Simulation summary

Formula; Symmetry; Case; Functional; Density of states within about 0.2 eV of the Fermi level [states/eV per atom]; Energy relative to the unstrained cell [meV/atom]; Uniaxial stress, positive in tension [GPa]
CuPtNi₂Al₂; Amm2, no. 38; -1.6% uniaxial strain along [001]; r2SCAN+rVV10; 0.401; 1.295; -2.132